The (110) surface of Pd8Si2P (space group C2/m, No. 12) (3.9 Å film) was studied in HSE06 (remark: doubtful: it includes the strain energy of another functional's geometry), where its surface energy γ equals 1.42 J/m2.
Within vdW-DF3-opt2, the (110) surface of Hf4VC5 (space group I4/mmm) (9.1 Å film) (remark: doubtful: it includes the strain energy of another functional's geometry) is found to have a surface energy γ of 1.82 J/m2.
The (001) surface of Ga4SiO8 (space group C2/m, No. 12) (15.1 Å film) was studied in HISS (remark: doubtful: it includes the strain energy of another functional's geometry), where its surface energy γ equals 1.60 J/m2.
The (010) surface of Y2CrMnO6 (space group P21/c) (5.6 Å film) was studied in PET-OMat-S (machine-learned potential) (remark: not the ground state), where its surface energy γ equals 1.18 J/m2.
The (010) surface of intermetallic Mo6Ag (space group Fmmm, No. 69) (11.0 Å film) was studied in EAM (force field), where its surface energy γ equals 1.91 J/m2.
Within LDA, the (110) surface of MgCu2SiS2Se2 (space group Fmm2, No. 42) (8.3 Å film) (remark: doubtful: it includes the strain energy of another functional's geometry) is found to have a surface energy γ of 0.98 J/m2.
Within SCAN+rVV10, the (100) surface of Ga3AlP3As (space group Pmm2, No. 25) (9.7 Å film) (remark: doubtful: it includes the strain energy of another functional's geometry) is found to have a surface energy γ of 1.01 J/m2.
The (100) surface of Rb2MgCl2Br2 (space group I4/mmm, No. 139) (12.5 Å film) was studied in HSE06, where its surface energy γ equals 0.19 J/m2.
The (101) surface of intermetallic SrNi2Ga2 (space group I4/mmm, No. 139) (11.5 Å film) was studied in r2SCAN+rVV10, where its surface energy γ equals 1.20 J/m2.
The (110) surface of B2PAs (space group I-42d) (6.6 Å film) was studied in HSE06, where its surface energy γ equals 1.88 J/m2.
Within PET-OMat-S (machine-learned potential), the (110) surface of C49 TiSi2 (space group Cmcm) (17.0 Å film) is found to have a surface energy γ of 1.81 J/m2.
The (110) surface of In2AsSb (space group Pmc21, No. 26) (7.7 Å film) was studied in PET-OMAD-S+D3(BJ) (machine-learned potential), where its surface energy γ equals 0.63 J/m2.
Within HISS, the (100) surface of SnHgS2 (space group P-1) (11.2 Å film) (remark: doubtful: it includes the strain energy of another functional's geometry) is found to have a surface energy γ of 0.15 J/m2.
Within PET-OMat-S (machine-learned potential), the (11-20) surface of lanthanum iridium arsenide LaIrAs2 (space group R-3m, No. 166) (4.1 Å film) is found to have a surface energy γ of 0.89 J/m2.
The (110) surface of intermetallic ZrAg5 (space group P4/mmm, No. 123) (6.2 Å film) was studied in EAM (force field), where its surface energy γ equals 1.14 J/m2.
Within HISS+SOC, the (10-10) surface of francium tin arsenide FrSnAs (space group P63mc, No. 186) (11.0 Å film) (remark: doubtful: it includes the strain energy of another functional's geometry) is found to have a surface energy γ of 0.46 J/m2.
The (11-20) surface of HgGeSe (space group P3m1, No. 156) (5.9 Å film) was studied in PBEsol, where its surface energy γ equals 0.25 J/m2.
The (100) surface of perovskite CaHfS3 (13.9 Å film) was studied in PBEsol, where its surface energy γ equals 0.71 J/m2.
The (110) surface of intermetallic CaIn2SnBi2 (space group Pmc21, No. 26) (12.7 Å film) was studied in HSE06 (remark: doubtful: it includes the strain energy of another functional's geometry), where its surface energy γ equals 0.41 J/m2.
Within SevenNet-0 (machine-learned potential), the (001) surface of intermetallic Ba3AuAg3 (space group C2/m, No. 12) (15.9 Å film) is found to have a surface energy γ of 0.29 J/m2.
Within vdW-DF-cx, the (010) surface of YHf5N6 (space group C2/m) (9.6 Å film) (remark: doubtful: it includes the strain energy of another functional's geometry) is found to have a surface energy γ of 3.52 J/m2.
Within r2SCAN+SOC, the (100) surface of MgMnBi2S4Br2 (space group C2/m, No. 12) (12.5 Å film) (remark: not the ground state; doubtful: it includes the strain energy of another functional's geometry) is found to have a surface energy γ of 0.37 J/m2.
The (010) surface of intermetallic Y3RhNi (space group P21/m, No. 11) (3.9 Å film) was studied in PBEsol, where its surface energy γ equals 1.11 J/m2.
Within PET-OMat-S (machine-learned potential), the (100) surface of U2SbN2 (space group I4/mmm, No. 139) (3.8 Å film) is found to have a surface energy γ of 1.11 J/m2.